Calculated properties

MVS predicts that a (110)-oriented surface of K2NaIrH6 [Fm-3m] (d_slab = 5.7 Å) has a conduction band minimum below the vacuum level of 1.0 eV.
HSE06@PBE predicts that the (11-20) surface of LaLuO3 [P3m1] (5.6 Å film) has a conduction band minimum below the vacuum level of 1.3 eV.
HSE06 predicts that a (010)-oriented surface of TlF [Pmmn] (d_slab = 4.4 Å) has a conduction band minimum below the vacuum level of 2.0 eV.
HSE06 predicts that a (100)-oriented surface of Mg2ZnO3 [Cmc21] (d_slab = 14.7 Å) has a conduction band minimum below the vacuum level of 2.3 eV.
sX-LDA gives a sheet of AuI [C2/m] (4-layer-thick film) a conduction band minimum below the vacuum level of 3.7 eV.
r2SCAN predicts that a (100)-oriented surface of Ga5P3As2 [Imm2] (d_slab = 3.9 Å) has a conduction band minimum below the vacuum level of 3.6 eV.
HSE06 gives a (010)-oriented surface of In3Al2PSb4 [Cm] (d_slab = 4.4 Å) a conduction band minimum below the vacuum level of 3.5 eV.
HSE06 gives a (11-20)-oriented surface of HgSbP [P3m1] (d_slab = 7.7 Å) a conduction band minimum below the vacuum level of 3.9 eV.